Computed values

| Formula | Symmetry | Case | Functional | Remark | Work function [eV] |
|---|---|---|---|---|---|
| TaW2MoP4 | P-6m2 | (11-20) surface, 8.1 Å film | r²SCAN+SOC | - | 4.54 |
| In3La5(101) surface | I4/mcm | 13.8 Å film | BLYP | - | 2.14 |
| Mo2NbSSe5 | Cm | nanosheet, 1 layer | rVV10 | doubtful | 5.56 |
| Sn2Cu4Sr(101) surface | I4/mcm | 11.2 Å film | DFT (r2SCAN) | - | 3.85 |
| TiWSi2C4(11-20) surface | P3m1 | 4.7 Å film | DFT (PBEsol) | - | 4.42 |
| Sc3Se2S(001) surface | Immm | 22.8 Å film | MS-B86bl | - | 2.86 |
| Al2Ba3GeSi | - | (100)-oriented film, about 11 Å thick (on the ordered crystal's own axes) | vdW-DF2 | - | 2.52 |
| Ti2NbHfC4(010) surface | Cm | 6.3 Å film | DFT (r2SCAN) | - | 3.40 |
| Cr3V(001) surface | Cmcm | 6.0 Å film | DFT (r2SCAN) | - | 4.92 |
| AgPd8Te2(100) surface | C2/m | 13.8 Å film | r²SCAN-L | - | 4.64 |
| Sr2RhGa6 | P-3m1 | (10-10) surface, 5.2 Å film | DFT (r2SCAN) | - | 2.63 |
| Ca3Pt4Ga2 | C2/m | (010) surface, 4.2 Å film | DFT (r2SCAN) | - | 3.48 |
| HfScN2(110) surface | P4/mmm | 4.5 Å film | r²SCAN+D3(BJ)+SOC | - | 2.26 |
| Sc4SbBi3 | P2/c | (010) surface, 8.3 Å film | DFT (r2SCAN) | - | 4.10 |
| Zn2RuTi3(110) surface | P4/mmm | 10.9 Å film | hybrid DFT (HSE06) | - | 4.56 |
| Au2YMg(110) surface | P4/mmm | 7.2 Å film | DFT (PBEsol) | - | 3.51 |
| PtFeHf4(101) surface | P4/mcc | 4.2 Å film | r²SCAN+rVV10 | - | 3.83 |
| AgZrHf(110) surface | I4mm | 11.3 Å film | HISS | - | 3.78 |
| Bi3InTe4(100) surface | I4/mmm | 12.8 Å film | r²SCAN+D4 | - | 4.12 |
| Ta3GeSi5 | - | (001)-oriented film, about 13 Å thick ({0001} on the underlying hexagonal axes), with Ga for the outermost Si | DFT (PBEsol) | - | 4.12 |
| Ni3CoSc4(110) surface | P4/mmm | 6.6 Å film | DFT (PBEsol) | - | 3.78 |
| AlNiHf(10-10) surface | P-62m | 17.7 Å film | DFT (PBEsol) | - | 3.97 |
| CuPt3Sc3Ge2(10-10) surface | P-62m | 22.7 Å film | vdW-DF2 | - | 4.17 |
| SnGaZr4C2(11-20) surface | P-6m2 | 8.3 Å film | DFT (r2SCAN) | - | 3.19 |
| Zn3CuSc3Si2(10-10) surface | P-62m | 11.1 Å film | DFT (r2SCAN) | - | 3.44 |
| Cu2NiSr(10-10) surface | R-3m | 5.9 Å film | DFT (PBEsol) | - | 3.55 |
| Sr3Zn2Sn4 | - | (110) film, about 9 Å thick (on the ordered crystal's own axes) | mBEEF | - | 3.35 |
| HfBaAs2(11-20) surface | P63/mmc | 10.0 Å film | DFT-LDA | - | 3.51 |
| MgTaRh2 | P4/mmm | (110) surface, 4.3 Å film | PBEsol+SOC | - | 4.31 |
| YPt2Ga | - | (10-10) film, about 11 Å thick (on the ordered crystal's own axes), with Pd for the outermost Pt | WC | - | 3.23 |
| Co4Ni | Immm | (001) surface, 12.2 Å film | hybrid DFT (HSE06) | - | 4.13 |
| W8Ta2Ti | - | (001)-oriented film, about 14 Å thick (on the ordered crystal's own axes), with Mo for the outermost W | hybrid DFT (HSE06) | - | 3.77 |